DFT (r2SCAN) gives a (100)-oriented Hg<sub>3</sub>STe<sub>2</sub> surface in Imm2 (slab thickness = 11.2 Å) an IP of 5.27 eV.
DFT-PBEsol gives SnCdRb<sub>2</sub> in Cmcm a mean atomic volume of 40.2 A^3/atom.
DFT-PBEsol gives the (001) surface of CrPdAs in Pnma (3.8 Å film) an average nearest-neighbour interatomic distance of 2.496 Å, an extent of the slab's atomic coordinates along the surface normal of 2.178 Å and a shortest interatomic contact of 2.481 Å.
r2SCAN+rVV10 predicts that a (010)-oriented SnNiAuIn surface in C2/m (slab thickness = 6.2 Å) has a surface formation energy of 1.21 J m-2.
r2SCAN+SOC predicts that substitutional S on the C site (6-fold site) in VNb<sub>2</sub>CN<sub>2</sub> in P3m1 (1 in every 8 substituted) (remark: doubtful: it includes the strain energy of another functional's geometry) has a substitution energy of 1.44 eV.
DFT (r2SCAN) gives substitutional Se on the P site (next to 2 Ga and 2 In) in ordered In<sub>0.375</sub>Ga<sub>0.625</sub>P<sub>0.25</sub>Sb<sub>0.75</sub> in Pmm2 (1 in every 4 substituted) a computed ε(lowest unoccupied) − ε(highest occupied) of 0.000 eV.
DFT (r2SCAN) predicts that a neutral Ge-on-C antisite (site 1 of 3) in GeSi2C3 in Cm (54-atom cell, from the pure elements) (remark: doubtful: the cell isn't fully relaxed) has a defect formation energy of 1.90 eV.
PET-OMAD-S (machine-learned potential) gives ordered ZnSn<sub>0.25</sub>Si<sub>0.25</sub>Ge<sub>0.5</sub>P<sub>2</sub> in Cm a formation energy per atom of -0.15 eV/atom.
optB88-vdW predicts that a (010)-oriented SnPb<sub>4</sub>SSe<sub>4</sub> surface in C2/m (slab thickness = 6.4 Å) has a WF of 4.06 eV.
optB88-vdW predicts that Cu<sub>5</sub>Pd in Cmmm has a N(E) within ~0.2 eV of E<sub>F</sub> of 0.293 states/eV per atom.
HSE12 gives a (10-10)-oriented Bi<sub>2</sub>AgPt surface in P-3m1 (slab thickness = 7.7 Å) a N(E) within ~0.2 eV of E<sub>F</sub> of 0.275 states/eV per atom.
DFT-PBEsol predicts that Li2SnS2O in P1 has a mean atomic volume of 17.9 A^3/atom.
rev-vdW-DF2 predicts that a neutral Y vacancy (site 1 of 2) in Y2H2BrI3 in P3m1 (32-atom cell) (remark: doubtful: the moment doesn't fit the electron count, so bands are partly filled on this k-mesh) has a net magnetic moment of the simulation cell (spin only) of 2.373 Bohr magnetons and a max. atomic spin moment m<sub>s</sub> of 0.175 Bohr magnetons.
hybrid DFT (HSE06) predicts that a (100)-oriented Zn<sub>2</sub>MgSrF<sub>8</sub> surface in Cmmm (slab thickness = 10.1 Å) has a computed band gap of 5.92 eV.
rev-vdW-DF2 gives a two-dimensional crystal of SbGaSe<sub>2</sub>Te in Pm (layer count 1) a computed band gap of 0.54 eV.
DFT (r2SCAN) gives substitutional Ru on the In site (site 2 of 6) in ordered In<sub>0.75</sub>Al<sub>0.25</sub>P<sub>0.875</sub>Sb<sub>0.125</sub> in R3m (1 in every 18 substituted) an a-axis length of 4.128 Å, a c of 81.50 Å, a mean distance between the dopant and its 4 nearest neighbours of 2.288 Å and a per-atom volume change ΔV/V<sub>0</sub> of -1.502 %.
r2SCAN+SOC predicts that a neutral Ta-on-Nb antisite defect in ordered Ta<sub>0.8</sub>Nb<sub>0.2</sub> in I4/m (25-atom supercell) has a N(E) within ~0.4 eV of E<sub>F</sub> of 1.301 states/eV per atom.
AM05 gives a neutral Hg-on-Cd antisite defect (site 3 of 5) in Hg<sub>2</sub>Cd<sub>5</sub>Se<sub>7</sub> in P1 (28-atom supercell) a computed ε(lowest unoccupied) − ε(highest occupied) of 0.123 eV.
PBEsol+SOC predicts that a (100)-oriented Ni<sub>2</sub>PdPt<sub>2</sub>Fe<sub>2</sub> surface in C2/m (slab thickness = 8.1 Å) has a N(E) within ~0.2 eV of E<sub>F</sub> of 1.025 states/eV per atom, a max. atomic spin moment m<sub>s</sub> of 3.094 Bohr magnetons and a magnitude of the largest atomic orbital magnetic moment of 0.112 Bohr magnetons.
DFT (r2SCAN) predicts that substitutional Ge on the Si site (site 2 of 2) in LuSi<sub>2</sub>NbO<sub>8</sub> in I-4 (1 in every 8 substituted) has an a-axis length of 4.731 Å, a c of 10.58 Å, a mean distance between the dopant and its 4 nearest neighbours of 1.753 Å and a per-atom volume change ΔV/V<sub>0</sub> of 0.769 %.
hybrid DFT (HSE06) predicts that a (11-20)-oriented Ba<sub>2</sub>PI surface in R-3m (slab thickness = 4.7 Å) has an IP of 3.47 eV.
DFT-PBEsol predicts that a neutral S vacancy (next to 3 Cd and 1 Hg) in HgCdBeS<sub>3</sub> in P3m1 (24-atom cell, chemical potentials of the pure elements) has a defect formation energy of 1.58 eV.
SCAN predicts that a (010)-oriented brookite titania surface (slab thickness = 4.6 Å) has an E<sub>vac</sub> − E<sub>CBM</sub> of 4.69 eV. Measurements on TiO2 (phase not stated) find an electron affinity of 4.2 eV (approximate, solar cell photoanode).
DFT (LDA) predicts that a neutral C interstitial in In<sub>3</sub>Ag<sub>3</sub>Ni<sub>4</sub> in P-3m1 (30-atom cell, chemical potentials of the pure elements) (remark: doubtful: it includes the strain energy of another functional's geometry) has a defect formation energy of 0.60 eV.